DFT results

- rhombohedral Ca1 Cu1 Pd1 Zn1 (R3m): vdW-DF-C09 (remark: doubtful: it includes the strain energy of another functional's geometry) ΔHf -0.36 eV atom⁻¹